At the r2SCAN+rVV10 with PBEsol's Born charges and ε∞ level, Sr-site-substituted SrTiO₃ in the perovskite structure (3 Ba per 4 f.u.) (lowest arrangement found, (111) film at +2% biaxial strain, space group Pm, pseudocubic axes a ≤ b ≤ c, single domain at 0 K and fixed strain) (remark: this method missed its lab check; for one orientation of the dopants; the cell is polar, so this may be a frozen ferroelectric's response; omits the quantum motion that keeps real SrTiO3 non-polar) shows a mean static permittivity of 42.4, a static permittivity normal to the film of 41.9, a static permittivity along a of 40.5, a static permittivity along b of 43.4 and a static permittivity along c of 43.4. At the HSE06 on r2SCAN+rVV10 geometries level, polar orthorhombic (Pca21) HfO₂ with In on 12.5% of the cation sites and compensating vacancies on 3.12% of the O sites (no applied stress, one quasirandom Hf₂₈In₄O₆₂ supercell, single-domain homogeneous reversal by way of the T phase (P4_2/nmc)) (remark: the tetragonal structure is no minimum here, so the path may pass by others) shows a theoretical band gap (at the transition state) of 5.31 eV. According to RPBE ΔSCF on r2SCAN+rVV10 geometries, a surface Ru atom (bonded to 9 Ru, and to C of the adsorbate; 0.1 Å above the adsorbate-free surface's top heavy atom) beside the adsorbed product of the step Ni(CO)4 → Ni(CO)3* + CO* on bare (0001)-oriented ruthenium surface (adsorbed at a surface density of 0.99 × 10¹⁴ per cm²) (remark: its lab check passed, but had no case like this; the product may have lower forms) has a core-level Ru 3d5/2 binding energy (from the Fermi level, calibrated to one measured line) of 279.92 eV and a core-level Ru 3d5/2 binding-energy shift (relative to the substrate's own line) of -0.08 eV. According to LDA, Y-substituted rutile TiO₂ (8-f.u. supercell, 2 Y_Ti, 1 oxygen vacancy) (lowest-energy arrangement considered, (101) film with in-plane lattice parameters fixed to those of SnO₂, SG P1, axes as in ideal rutile) (remark: the same calculation in r2SCAN+rVV10 missed its lab check; r2SCAN+rVV10 missed a lab check of how strain shifts anatase's soft mode; undoped rutile TiO2 comes out much too soft) has a soft-mode frequency along a of 245 cm-1, a soft-mode frequency along b of 245 cm-1, a soft-mode frequency along c of 132 cm-1, a soft-mode share of the ionic permittivity along a of 0.32, a soft-mode share of the ionic permittivity along b of 0.32 and a soft-mode share of the ionic permittivity along c of 0.20. According to r2SCAN, F bound to the Al vacancy in tetragonal TiAlN₂ (titanium aluminum nitride) [#141] (F next to 1 Al and 2 Ti and 4 N, one Ti atom moved from its own site to a site of Al) has a Bader charge of F of -0.77 e and a Bader volume of F of 8.7 Å³. According to transition-state theory on r2SCAN+rVV10, tricarbonyl(trimethylenemethane)ruthenium adsorbed on a full inhibitor layer of aniline (bound by aniline → C6H6N* + ½ H2; 2.0 per nm²), less one molecule per cell, on bare W(110) (1.48 nm² cell, gas at 10 Pa) (remark: not checked against measurements; the adsorbed molecule has taken so much charge that it has all but reacted; with estimated vibrations) has a log10 of the equilibrium fractional coverage by the intact molecule, ignoring reactions (250 °C) of 0.0. According to r2SCAN, an O atom (bonded to 3 Zn; to 1 In and 3 Zn without the defect; 3.65 Å from the defect) at an O vacancy (charge 0; the missing O was bonded to 1 In, 1 Ga and 2 Zn; nearest metals Ga at 1.8 Å, In at 2.3 Å, Zn at 2.5 Å, Zn at 2.5 Å and Zn at 3.2 Å) in InGaZnO₄ with an amorphous structure (remark: not checked against measurements; a learned potential made the glass; with the core hole its sign may differ) has an initial-state O 1s binding-energy shift (relative to its element's mean in the defect-free film) of -0.66 eV and an initial-state O 1s binding-energy shift (relative to the same atom without the defect) of -0.57 eV. According to r2SCAN on HSE06 geometries, the B-Ge pair (B(Si)–Ge(Si)) in alpha-quartz silicon(IV) oxide [#154] (0 charge state, S = 1/2, symmetry close to C1) has a net spin on all the B atoms of 0.00 electrons, a net spin on all the Ge atoms of -0.01 electrons, a net spin on all the O atoms of 1.01 electrons and a net spin on all the Si atoms of 0.00 electrons. At the rev-vdW-DF2 level, CHCC adsorbed at the (011) face of IrSi with Si termination (axis convention b < a < c) shows a net Bader charge on the adsorbate of -1.52 e, a work function change on adsorption (one adsorbate per 1.57 nm²) of -0.14 eV and a highest harmonic wavenumber of the adsorbate of 3007 cm-1. At the transition-state theory on r2SCAN+rVV10 level, the reaction N-H* + SiH2Cl2 → N-SiHCl2* + H2 (first ligand exchange) on β-phase Si₃N₄(0001) at coverages of 6.0 NH₂ nm⁻² and 6.0 NH nm⁻² (computational cell spanning 1.50 nm^2) (remark: this method missed its lab check on barriers; other bonds change too) shows a log10 of the rate constant of crossing the barrier in s⁻¹ (from the adsorbed state, 300 °C) of 2.5 and a log10 of the rate constant of crossing the barrier in s⁻¹ (from the adsorbed state, 400 °C) of 3.9. At the PBE0-D3(BJ)//ωB97X-D3(BJ) level, the gas-phase dissociative ionization e⁻ + GaCl2(Me-amd) → GaCl(Me-amd)⁺ + Cl + 2 e⁻ (Me-amd: N,N'-dimethylacetamidinato) (remark: not checked against measurements) shows a thermochemical threshold energy at 0 K of 10.51 eV. According to r2SCAN, C segregated at the Σ9 (221)[11̄0] symmetric tilt grain boundary in bcc Mo (1 solute atom per 0.89 nm²) (remark: not checked against measurements) has a free-surface segregation energy from an interstitial site in bulk Mo (negative if bound) (solute at its most stable site on either fracture surface) of -1.69 eV. According to B2GP-PLYP-D3(BJ)//ωB97X-D3(BJ), the dissociative (e,2e) reaction of gas-phase CrO₂I₂ leading to neutral CrOI₂ and the O⁺ ion (remark: not checked against measurements; the double hybrid and the other functionals disagree; spin-contaminated) has a thermochemical threshold energy at 0 K of 19.83 eV. According to LAK, hexagonal YNiIn intermetallic [#189] (r2SCAN lattice parameters and atomic positions) has a product ρλ of resistivity and mean free path (constant mean free path, along a) of 18.7 ×10⁻¹⁶ Ω m², a product ρλ of resistivity and mean free path (constant mean free path, along c) of 8.97 ×10⁻¹⁶ Ω m² and a product ρλ of resistivity and mean free path (constant mean free path, from the conductivity's mean over directions) of 13.7 ×10⁻¹⁶ Ω m². According to PBE0-D3(BJ)//ωB97X-D3(BJ), the gas-phase dissociative ionization e⁻ + SiF(NMe2)2 → Si(NMe2)2⁺ + F + 2 e⁻ (remark: not checked against measurements) has a thermochemical threshold energy at 0 K of 12.01 eV. At the r2SCAN+rVV10 level, the reaction 2 P (top layer) → P2(g) + a dimer vacancy (desorption of a group V dimer) at the two atoms of one dimer (bare P and bare P) on clean Si(001)-2×1 with +3.0% in-plane biaxial strain (2.51 nm² simulation cell) (remark: not checked against measurements; no saddle was found) shows an activation barrier (from the start of the path) of 5.10 eV and an overall barrier (largest rise from any state to a later one, desorption included) of 5.10 eV.